DFT results

With evGW0@r2SCAN, we obtain for triclinic Be2AsP7 (#1) (remark: doubtful: the step to a band edge, which was taken from another method's bands, may not hold here) a calculated energy band gap of 0.47 eV.

Calculations on monoclinic HfZr2N (#5) with HSE12s yield a calculated energy band gap of 0.00 eV.

With r2SCANh, we obtain for Ba4N2HI (R-3m) (+2.25% uniaxial strain along [0001]) a calculated energy band gap of 2.02 eV.

Calculations on tetragonal Ni2B (dinickel boride) (#140) (uniaxial ε_[001] = +2.4%, ε⊥ = 0) with HISS yield a calculated energy band gap of 0.00 eV. Experiment gives unstrained Ni2B (I4/mcm) a band gap of 0 eV (metallic, no gap).

Calculations on orthorhombic Al2S3 (dialuminum trisulfide) (#44) with DSH yield a calculated energy band gap of 3.73 eV. When Al2S3 (α, P61) is measured, the band gap is 4.1 eV (300 K).

With HSE06 hybrid DFT, we obtain for tetragonal La2AlTe (#123) a calculated energy band gap of 0.00 eV.

Calculations on monoclinic Tl2SrPb2Se4 (#12) (in the unit cell of Cs2SrPb2Se4) with r2SCAN0 yield a calculated energy band gap of 2.69 eV.

With HISS, we obtain for monoclinic In5P2AsNSb (#8) a calculated energy band gap of 0.00 eV.

With HSE06 hybrid DFT, we obtain for Al2O3 (R3m) (on the lattice of Ga2O3) a calculated energy band gap of 4.86 eV. Experimentally, unstrained Al2O3 (phase not stated) has a band gap of 8.7 eV (approximate value).

Calculations on monoclinic Mg3Te2S (#9) (-1.5% isotropic strain within the (001) plane) with TASK yield a calculated energy band gap of 4.17 eV.

Calculations on rhombohedral SnSi3 (#160) with B1WC yield a calculated energy band gap of 0.82 eV.

With HSE06 hybrid DFT, we obtain for monoclinic Na2Se5 (#12) (in the unit cell of Na2Te5) a calculated energy band gap of 0.81 eV.

Calculations on cubic TaRhSn (#216) (+4.5% (001) biaxial strain, out-of-plane dimension fixed) with PBE0 yield a calculated energy band gap of 2.01 eV.

Calculations on monoclinic Ba3Zn2As4 (#12) with r2SCAN meta-GGA yield a calculated energy band gap of 0.00 eV.

With HSE06 hybrid DFT, we obtain for monoclinic In3Ga3P5Bi (#8) a calculated energy band gap of 0.50 eV.

With r2SCAN meta-GGA, we obtain for InAlB2N4 (Pm) (-1.5% uniaxial strain along [001]) a calculated energy band gap of 2.75 eV.